Simulation summary

- tetragonal AlGd$_3$O (space group P$\bar{4}$m2), at 1.5 GPa: r2SCAN+SOC density of states within about 0.4 eV of the Fermi level 0.505 states/eV per atom, largest spin moment on one atom 6.908 μB, largest orbital moment on one atom, in size 0.015 μB
- trigonal ordered HgS$_{0.5}$Se$_{0.25}$Te$_{0.25}$ (space group P3m1): PET-MAD-S 1.6 (machine-learned potential) elastic constant C44 11.60 GPa, Poisson's ratio (Hill average) 0.363, longitudinal speed of sound in a polycrystal 2.940 km/s, transverse speed of sound in a polycrystal 1.362 km/s, elastic Debye temperature 148.2 K